Calculated properties

crystal  symmetry  observed  functional  result
triclinic TiVP₂O₈  No. 1  -  r2SCAN+U  other spins edge below the valence band top 0.21 eV; other spins edge above the conduction band bottom 0.13 eV
orthorhombic Mo₃Ti₅  No. 25  Ti0.625Mo0.375 (alloy, bcc, Im-3m): band gap = 0 eV (a metal, no gap)  r²SCAN  calculated band gap 0.00 eV
monoclinic V₃Ta₂B₂  No. 12  -  r²SCAN  mean interband ε2 from 800 to 2500 nm 32
Mg4AgGa  C2/m  -  r²SCAN  unscreened plasma energy of free electrons 7.42 eV; least unscreened plasma energy over polarisations 7.18 eV; lowest plasmon 11.24 eV; plasmonic quality −ε1/ε2 at 633 nm 1.6; sunlight absorbed by an opaque piece 17 %; daylight through a 10 nm film 18 %
tetragonal Pt₃Y₂GeSi₄  No. 115  -  r²SCAN  permittivity at 633 nm (ε1) 4.1; permittivity at 633 nm (ε2) 20
tetragonal Sn₆YCa  No. 123  -  r²SCAN  shear modulus 23.2 GPa; Young's modulus 61.2 GPa; Poisson ratio 0.32; density 6.66 g/cm³; hydrostatic bulk modulus 55.8 GPa; universal anisotropy index 0.55
tetragonal Zn₈Ni₄Ca  No. 139  -  r²SCAN  width of hyperbolic range 0.00 eV; mean interband ε2 from 800 to 2500 nm 24
wöhlerite (NbZrCa₄Na₂Si₄O₁₇F)  -  -  r²SCAN  mean Bader basin volume (Na) 8.4 Å³; mean Bader basin volume (Ca) 12.0 Å³; mean Bader basin volume (Zr) 10.0 Å³; mean Bader basin volume (Nb) 9.3 Å³; mean Bader basin volume (Si) 2.8 Å³; mean Bader basin volume (O) 16.0 Å³
Dion–Jacobson Nb₂PrRbO₇  No. 74  -  r²SCAN  mean Bader basin volume (Rb) 27.6 Å³; mean Bader basin volume (Pr) 16.2 Å³; mean Bader basin volume (Nb) 9.3 Å³; mean Bader basin volume (O) 14.9 Å³
monoclinic TlK₂Rb₃F₆  No. 12  -  HSE06  calculated band gap 5.45 eV
orthorhombic ZnBa₄Si₃  No. 25  -  r²SCAN  resistivity times mean free path along worst axis 359 ×10⁻¹⁶ Ω m²
monoclinic Al₉Mg₄CuSi₉O₃₆  No. 3  -  r²SCAN  electron mass (at 2° from [10−1]) 0.67 m_e; electron mass (at 2° from [101]) 0.73 m_e; electron mass (along b) 1.0 m_e
cubic NbRaO₃  No. 221  -  r²SCAN  calculated band gap 0.00 eV
tetragonal Pd₉Zr₂Mg  No. 123  -  r²SCAN  resistivity times mean free path along worst axis 36.0 ×10⁻¹⁶ Ω m²
orthorhombic Sn₄Ni₂EuCe  No. 38  -  r²SCAN  mean Bader charge (Ce) 1.46 e; mean Bader charge (Eu) 1.32 e; mean Bader charge (Ni) -0.64 e; mean Bader charge (Sn) -0.38 e
Ti(SeO3)2  P21/c  -  r²SCAN  electron density of states mass 4.1 m_e; effective density of conduction states at 300 K 2.1e+20 per cm³; distance to the next conduction band 0.00 eV; hole mass 4.0 m_e; hole density of states mass 7.1 m_e; effective density of valence states at 300 K 4.7e+20 per cm³